First-principles data

We ran HISS on a neutral Y vacancy in YFeGe2 (R-3m) (32-atom cell) (remark: not the ground state; doubtful) and found that its cell spin magnetic moment is 22.26 μ_B. We ran AM05 on Re substituting for Ag in AgBC4N4 (P-43m) (1 in 4) and found that its cell spin magnetic moment is 1.999 μ_B and its largest local magnetic moment (spin contribution) is 0.897 μ_B. When the Pt_Nb defect in pyrochlore Ca2Nb2O7 (1 in 8) is calculated with PBEsol, the cell spin magnetic moment is 1 μ_B and the largest local magnetic moment (spin contribution) is 0.156 μ_B. When Pd substituting for Al in AlN (F-43m) (1 in 27) is calculated with PBEsol+U, the cell spin magnetic moment is 3 μ_B and the largest local magnetic moment (spin contribution) is 1.004 μ_B. We ran DD-RSH-CAM on Zn substituting for Ga in GaAl3BAs5 (R3m) (1 in 4) (remark: doubtful) and found that its cell spin magnetic moment is 0.000 μ_B and its largest local magnetic moment (spin contribution) is 0.000 μ_B. We ran r2SCAN on the Ga_Cd defect (site 1 of 2) in ordered Mg0.5Cd0.5Te (P1, No. 1) (1 in 8) (remark: doubtful: the moment doesn't fit the electron count, so bands are partly filled on this k-mesh) and found that its cell spin magnetic moment is 0.836 μ_B and its largest local magnetic moment (spin contribution) is 0.206 μ_B. We ran PBEsol on the neutral V_N defect (site 1 of 6) in Al2 N3 Sc1 (Cm, No. 8) (36-atom cell) and found that its cell spin magnetic moment is 1 μ_B and its largest local magnetic moment (spin contribution) is 0.082 μ_B. When the S_Se defect (site 2 of 2) in Cr1 Na1 Se2 (R3m, No. 160) (1 in 14) is calculated with TASK, the cell spin magnetic moment is 21 μ_B and the largest local magnetic moment (spin contribution) is 3.493 μ_B. We ran mBJ on a Zn-for-B substitution in LiBaBO3 (P21/c, #14) (25% Zn) and found that its cell spin magnetic moment is 1 μ_B and its largest local magnetic moment (spin contribution) is 0.546 μ_B. We ran r2SCAN on the neutral Vac_V defect in Ba1 K2 Mn1 O8 V2 (P-3m1, No. 164) (28-atom cell) and found that its cell spin magnetic moment is 5 μ_B. When the Cd_In defect in weberite-type MgAg2InF7 (1 in 4) is calculated with PBEsol, the cell spin magnetic moment is 1 μ_B and the largest local magnetic moment (spin contribution) is 0.255 μ_B. We ran PBEsol on the Au_Cd defect in ordered Cd0.5Zn0.5SiP2 (I-4, No. 82) (1 in 5) (remark: doubtful) and found that its cell spin magnetic moment is 0.329 μ_B and its largest local magnetic moment (spin contribution) is 0.046 μ_B. When N substituting for O (5-fold site) in Ba3SrTa2O9 (P63/m) (1 in 18) is calculated with WC, the cell spin magnetic moment is 1 μ_B and the largest local magnetic moment (spin contribution) is 0.662 μ_B. We ran r2SCAN on the neutral V_Ga defect (site 2 of 2) in Al2 Ga3 In1 N6 (P2, No. 3) (24-atom cell) (remark: doubtful: two programs disagree under PBEsol) and found that its cell spin magnetic moment is 3.001 μ_B. We ran r²SCAN+rVV10 on the neutral V_Te defect (site 4 of 6) in ordered MoS0.5Te1.5 (P3m1, No. 156) (36-atom cell) (remark: doubtful) and found that its cell spin magnetic moment is 0.125 μ_B and its largest local magnetic moment (spin contribution) is 0.042 μ_B. We ran r²SCAN+rVV10 on the W_Ni defect in Ni2 O4 Si1 (Fd-3m, No. 227) (12.5% W) and found that its cell spin magnetic moment is 16 μ_B. When Be substituting for Al (4-fold site) in Ca2Al2O5 (Ima2) (1 in 8) is calculated with PBEsol (remark: doubtful: the moment doesn't fit the electron count, so bands are partly filled on this k-mesh), the cell spin magnetic moment is 0.778 μ_B and the largest local magnetic moment (spin contribution) is 0.071 μ_B. When the neutral V_N defect (site 2 of 3) in C3 Cs1 N3 Ni1 S3 (P2_1/c, No. 14) (44-atom cell) is calculated with PBEsol (remark: doubtful), the cell spin magnetic moment is 5 μ_B and the largest local magnetic moment (spin contribution) is 1.420 μ_B. We ran PBEsol on the neutral V_K defect (next to 1 Sb) in Bi1 Ca2 K2 Sb1 (P4mm, No. 99) (24-atom cell) (remark: doubtful: the moment doesn't fit the electron count, so bands are partly filled on this k-mesh) and found that its cell spin magnetic moment is 0.747 μ_B and its largest local magnetic moment (spin contribution) is 0.074 μ_B. We ran WC on the B_Si defect in Li2 O3 Si1 (Cmc2_1, No. 36) (1 in 6) and found that its cell spin magnetic moment is 1 μ_B and its largest local magnetic moment (spin contribution) is 0.273 μ_B. We ran HSE06 on the Ir_Ge defect (site 2 of 2) in 4H-Ge (1 in 32) (remark: doubtful) and found that its cell spin magnetic moment is 0.500 μ_B and its largest local magnetic moment (spin contribution) is 0.020 μ_B. When a vanadium dopant on a Ni site in Ba1 Ni1 O3 (P6_3mc, No. 186) (1 in 6) is calculated with mTASK, the cell spin magnetic moment is 1 μ_B and the largest local magnetic moment (spin contribution) is 0.854 μ_B. When the Sb_Se defect in Co1 K5 O2 Se1 (P4/mmm, No. 123) (1 in 4) is calculated with GAM, the cell spin magnetic moment is 9 μ_B and the largest local magnetic moment (spin contribution) is 2.001 μ_B. We ran PBEsol on the Sn_V defect in Ca3 O8 V2 (C2/m, No. 12) (1 in 8) and found that its cell spin magnetic moment is 1 μ_B and its largest local magnetic moment (spin contribution) is 0.477 μ_B.